Computed values

We ran r2SCAN+rVV10 on CF3COOH adsorbed on amorphous SiO2 with 4.1 Si-CH3 per nm² (coverage 0.69 per nm², intact) (remark: one small patch, and a learned potential made the glass) and found that its d$_{min}$(H···O) of O-H···O hydrogen bonds, adsorbate H to acceptor is 1.75 Å, its maximum change in O–H bond length upon adsorption is 0.023 Å, its maximum change in C–O bond length upon adsorption is -0.018 Å and its maximum change in C–F bond length upon adsorption is 0.005 Å.